1. Cd<sub>3</sub>LaY<sub>2</sub> (No. 164): DFT (LDA) (remark: doubtful: it includes the strain energy of another functional's geometry) energy relative to the composition-weighted average of LaCd and YCd in their Pm-3m forms 26.92 meV atom⁻¹